DFT results

* BaCu4Se3 (space group Cmcm), element: Cu: r2SCAN principal component of the electric field gradient at the copper nucleus -4.34 10²¹ V/m², field-gradient asymmetry (Vxx − Vyy)/Vzz at the Cu nucleus 0.95, ⁶³Cu quadrupole coupling constant 23.10 MHz, quadrupole resonance frequency ν_NQR of ⁶³Cu 13.17 MHz